Task: estimate the r²SCAN result for a tin-for-gallium substitution paired with a magnesium-for-gallium substitution in monoclinic gallium sesquioxide (charge 0, on the Ga site with 6 O at 1.94 to 2.07 Å, atom: Mg with 6 O at 1.99 to 2.17 Å, part of the defect).
Answer: net Bader charge on Mg in the ground state 1.69 e